Computed values

According to r²SCAN, marcasite cobalt disulfide has a Co local moment of 1.06 μ_B. When CoS2 (pyrite type, Pa-3) is measured, the ordered moment is 0.882 μB (single crystal, for Co, 20 K, unpolarised neutron diffraction).